First-principles data

Task: estimate the PET-OMat-S (machine-learned potential) result for Al3Ga2PAs4 in Imm2.
Answer: lowest optical phonon at the zone centre (negative if imaginary) 65.37 cm⁻¹

Task: estimate the DFT (r2SCAN) result for K6B2SbAsP2 in P1.
Answer: mean electronic relative permittivity 4.300 and long-wavelength refractive index (mean over directions) 2.074

Task: estimate the hybrid DFT (HSE06) result for CdSnSSe in P-6m2 (on the lattice of CdPbSSe).
Answer: mean distance to the nearest neighbour 2.888 Å and mean distance from the Sn site to its 6 nearest neighbours 2.997 Å

Q: What does DFT (r2SCAN) give for SnSc4C2Sb in P-6m2?
A: The volume is 18.1 Å³/atom.